intermetallic Sm7Rh3 [P63mc] by r²SCAN -> resistivity times mean free path 50.2 ×10⁻¹⁶ Ω m², lowest plasma frequency 1.16 eV, highest plasma frequency 1.26 eV, resistivity times mean free path along best axis 46.6 ×10⁻¹⁶ Ω m², resistivity times mean free path along worst axis 52.3 ×10⁻¹⁶ Ω m², spin polarisation of current 0.0 %